First-principles data

TiNbN<sub>2</sub> in P4/mmm, no. 123, isolated Se impurity; r2SCAN; heat of solution of Se on N's site: 1.92 eV; heat of solution of Se on N's site at saturation: 3.35 eV; change of volume by one atom of Se on N's site: 14.5 Å³